Crystal & Case & Theory & Remark & Harmonic normal-mode frequency [1/cm] \\
\hline
α-cristobalite SiO$_{2}$(101) surface with 4.9 single silanol groups per nm² & band of the Mo-O stretch of O bonded to Mo and Si (mixed with the Si-O stretch of O bonded to Mo and Si; bend of OH bonded to Si; one mode per cell) at the reacting site after the step O-H* + MoCl5 → O-MoCl4* + HCl, 1.6 nm² surface cell & PBEsol & such values missed their lab check in r2SCAN+rVV10; the product may have lower forms & 951 \\